First-principles data

Within r²SCAN, Zr5Sn4 (#193) is found to have a plasma frequency of 2.70 eV, a rms Fermi velocity of 3.53 ×10⁵ m/s, a resistivity times mean free path of 25.2 ×10⁻¹⁶ Ω m², a lowest plasma frequency of 2.31 eV, a highest plasma frequency of 3.34 eV and a resistivity times mean free path along best axis of 17.8 ×10⁻¹⁶ Ω m².
Within r²SCAN, Rb10Au4S (#166) is found to have a states at the Fermi level of 0.59 per eV per atom.
Within r²SCAN+rVV10, C10H13O11Pr (#2) (remark: 4f levels left out) is found to have a theoretical band gap of 3.48 eV.
Within r²SCAN, Sc4RuIn (C2/c) is found to have a states at the Fermi level per eV per atom of its element (Sc 3d) of 1.03, a states at the Fermi level per eV per atom of its element (Ru 4d) of 0.24, a states at the Fermi level per eV per atom of its element (In 5s) of 0.024 and a states at the Fermi level per eV per atom of its element (In 5p) of 0.51.
Within r²SCAN+rVV10, AgBiP2Se6 (#148) is found to have an electron mass (in the ab plane) of 0.26 m_e and an electron mass (along c) of 1.3 m_e.
Within r²SCAN+rVV10 shifted to the HSE06 gap, Tl2BaBe2F8 (#166) is found to have a refractive index at 589 nm (across c) of 1.72 and a refractive index at 589 nm (along c) of 1.69.
Within r²SCAN, ScCu4ZnAl2 (R-3m) is found to have a reflectance (450 nm) of 53 %, a reflectance (550 nm) of 52 %, a reflectance (633 nm) of 57 % and a reflectance (650 nm) of 57 %.
Within r²SCAN shifted to the HSE06 gap, PrNdO2Cl2 (#99) (remark: 4f levels left out) is found to have an onset of direct absorption at 1 per μm of 6.67 eV, a theoretical onset above band gap of 0.65 eV, an onset of direct absorption at 10 per μm of 6.90 eV, a direct absorption at 589 nm of 0.00 per μm and an efficiency of an ideal solar cell 0.5 μm thick by direct absorption of 0.0 %.
Sc2HfTiAs4 (#10) was studied in r²SCAN, where its bulk modulus equals 102 GPa.
Within r²SCAN, Zr3Rh2In3 (#189) is found to have a formation energy of -0.70 eV per atom.
VPt9Ga2 (#123) was studied in r²SCAN, where its net magnetic moment equals 0.08 μB per atom.
Bi3Zn2Ta3O14 (#166) was studied in r²SCAN, where its bulk modulus equals 171 GPa.
BaP3 (#12) was studied in r²SCAN shifted to the HSE06 gap, where its theoretical onset above band gap equals 0.50 eV, its onset of direct absorption at 10 per μm equals 2.13 eV, its direct absorption at 589 nm equals 9.6 per μm and its efficiency of an ideal solar cell 0.5 μm thick by direct absorption equals 10.5 %.
Sc2Mn3Ni (#194) was studied in r²SCAN, where its reflectance (450 nm) equals 52 %, its reflectance (550 nm) equals 53 %, its reflectance (633 nm) equals 56 % and its reflectance (650 nm) equals 57 %.
Within r²SCAN+SOC, Rb2Te3 (#71) is found to have a valence spin splitting of 0.00 meV, a valence spin splitting coefficient α of 0.00 eV Å, a conduction spin splitting of 0.00 meV and a conduction spin splitting coefficient α of 0.00 eV Å.
Y2Ni12P7 (#174) was studied in r²SCAN, where its resistivity times mean free path along worst axis equals 57.6 ×10⁻¹⁶ Ω m².